formula; functional; remark; result
orthorhombic Ca2Si(100)/rhombohedral ZnGeO3(0001); r2SCAN+rVV10; -; "work of separation 2.38 J/m²; shortest distance across 2.30 Å; interface dipole -1.14 eV"
bilayer SnSe2; r2SCAN+rVV10; this method failed a lab check: work of separation; work of separation 0.262 J/m²
body-centered cubic Mo(110)/tetragonal ZnF2(100), fit 3; r2SCAN+rVV10; this method failed a lab check: work of separation; work of separation 1.77 J/m²
cubic Nb3Ge(111)/hexagonal Si3N4(0001); r2SCAN+rVV10; this method failed a lab check: work of separation; work of separation 3.78 J/m²
orthorhombic FeAl3Si2(110)/tetragonal K2MgH4(001); r2SCAN+rVV10; this method failed a lab check: work of separation; work of separation 0.699 J/m²
trigonal Nd2O2Se(01-11)/orthorhombic AlInN2(100) [wurtzite (11-20)]; r2SCAN+rVV10; -; "work of separation 1.64 J/m²; shortest distance across 1.81 Å; interface dipole -1.16 eV"
cubic NaBr(110)/hexagonal WSe2(0001), fit 2; r2SCAN+rVV10; -; "work of separation 0.223 J/m²; shortest distance across 3.50 Å; interface dipole 0.168 eV"
cubic Cu3NbSe4(110)/hexagonal MoSe2(0001); r2SCAN+rVV10; -; "work of separation 0.354 J/m²; shortest distance across 2.36 Å; interface dipole 0.398 eV"
orthorhombic MgGeN2(120)/orthorhombic KCuO2(110); r2SCAN+rVV10; -; "work of separation 1.11 J/m²; shortest distance across 1.93 Å; interface dipole 2.73 eV"
cubic SrZrO3(100)/monoclinic Ag2SiS3(001); r2SCAN+rVV10; -; "work of separation 0.670 J/m²; shortest distance across 2.17 Å; interface dipole -1.53 eV"
MgCu2-type ScNi2(100)/hexagonal InGaO3(10-12); r2SCAN+rVV10; this method failed a lab check: work of separation; work of separation 2.85 J/m²
D0a Cu3Al(100)/α-Ti3SiC2(0001); r2SCAN+rVV10; -; "work of separation 4.05 J/m²; shortest distance across 2.53 Å; contact potential 0.0682 eV"
orthorhombic SrV2O6(100)/cubic SrF2(111), fit 2; r2SCAN+rVV10; -; "work of separation 0.155 J/m²; shortest distance across 2.66 Å; interface dipole -0.0514 eV"
tetragonal TaO2(100)/cubic ZnSe(110); r2SCAN+rVV10; this method failed a lab check: work of separation; work of separation 0.259 J/m²
Fd-3m MgRh2O4(111) on P63/mmc MoSe2(0001); r2SCAN+rVV10; -; "work of separation 1.23 J/m²; shortest distance across 2.39 Å; interface dipole -1.40 eV"
P63/mmc BaAgSb(0001) on F-43m GaAs(111)A, fit 2; r2SCAN+rVV10; -; "work of separation 0.872 J/m²; shortest distance across 2.63 Å; interface dipole -3.02 eV"